Computed values

Task: estimate the LDA result for LiAlS2 (space group I-42d).
Answer: calculated smallest direct gap 3.259 eV